Crystal & Space group & Method & Result \\
\hline
Zr8C3N3S2 & P-3m1 & DFT-r2SCAN & nearest neighbours (Zr–C) 2.26 Å; nearest neighbours (Zr–N) 2.28 Å; nearest neighbours (Zr–S) 2.66 Å \\
AgMoO$_6$Sr$_2$ & P2$_1$/c, #14 & DFT-r2SCAN & field gradient Vzz (Ag) 10.4 ×10²¹ V/m²; field gradient's asymmetry (Ag) 0.06; field gradient Vzz (Sr) -4.66 ×10²¹ V/m²; field gradient's asymmetry (Sr) 0.42; quadrupole coupling size (Sr) 34.4 MHz; highest NQR line (Sr) 5.65 MHz \\
CsPuBr5 & P-1 & r2SCAN+rVV10 & magnetic moment 0.57 μB per atom \\
GeNbY & I4/mmm, #139 & DFT-r2SCAN & shear modulus 49.2 GPa; Young's modulus 128 GPa; Poisson ratio 0.30; density 6.67 g/cm³; hydrostatic bulk modulus 105 GPa; universal anisotropy index 4.7 \\